Computed values

With r2SCAN+rVV10, we obtain for La4CoTe2(100) (I4/mmm) (slab thickness = 12.1 Å) (remark: doubtful: it includes the strain energy of another functional's geometry) a surface energy of 0.7 J/m2.